Task: estimate the DD-PBE0 result for oxygen interstitial (O_i) in low-density amorphous InGaZnO4, density 5.53 g/cc (at a site where it rests at charge 0 as a peroxide ion, with O bonded to In at 2.29 Å, In at 2.29 Å, and O bonded to In at 2.12 Å, In at 2.22 Å, In at 2.31 Å) (remark: a learned potential made the glass; not checked against measurements, and a related check on crystals missed; one site in one model).
Answer: Ec − ε(0/2-) 1.69 eV and ε(0/2-) − Ev 1.79 eV